Calculated properties

The ligand transfer O* + SF4 → O-SF3* + F*, which hands F to a top Sc atom (originally bonded to 5 O) on bare bixbyite Sc2O3(111) (1.67 nm² cell) was studied in RPBE//r2SCAN+rVV10 (remark: not checked against measurements), where its adsorption energy before reaction (negative if bound) equals 0.02 eV.
oxidation of the Ge-H bond of Ge(SiH3)3-H (SiGe cluster model) by H2O2(aq) with HF(aq) (3 additional explicit water molecules, 1 M preassociated etchant, single-step oxidation) was studied in PBE0-D3(BJ)/SMD//B3LYP-D4 (remark: this method missed its lab check; B3LYP-D4 and ωB97M-V disagree, so the saddle may be misplaced; ωB97M-V's barriers for Ge and SiGe are far above those from measured etch rates), where its Gibbs energy barrier at 25 °C (largest rise from the reactants or any minimum reached first) equals 114.5 kJ/mol and its log10 of the Eyring rate per bond in s⁻¹ (25 °C, 1 mol/L of preassociated etchant) equals -7.3.
the VSi2(0001) (C40) / TaN(111) (B1, Ta-terminated, 7 atomic planes) / VSi2(0001) (C40) stack (layers named in order from the bottom, domain matching 3:7:3 in surface cells, strain within 3.1%, close-packed rows offset in azimuth by 18° then 18° relative to the preceding layer) was studied in RPBE (remark: the same calculation in r2SCAN missed its lab check; an idealized interface), where its work of adhesion (between the lower VSi2 and the TaN) equals 4.17 J/m².
Ti replacing Ni at a (111) twin boundary in NiSi (MnP-type) (areal solute density 0.88 atoms/nm²) was studied in GGA-PBEsol (remark: not checked against measurements), where its segregation energy from the same sort of site in bulk NiSi (negative if bound) (most stable site) equals -1.46 eV.